crystal	case	method	remark	bond dissociation energy at 0 K [eV]
the gas-phase dissociation IrBr(CO) → Ir(CO) + Br	-	B2GP-PLYP-D3(BJ)//ωB97X-D3(BJ)	not checked against measurements	2.76
the gas-phase dissociation MoCp2F2 → MoCpF2 + Cp	-	r²SCAN-D4//ωB97X-D3(BJ)	not checked against measurements; a ground state's spin is unsure	2.45
gas-phase dissociation 1-C4H8 → C2H5 + C2H3	parent molecule: 1-butene	PBE0-D3(BJ)//ωB97X-D3(BJ)	not checked against measurements	4.13
gas-phase dissociation CuH(acac) → Cu(acac) + H	acac: acetylacetonato	ωB97M-V//ωB97X-D3(BJ)	not checked against measurements; the double hybrid and the other functionals disagree	1.87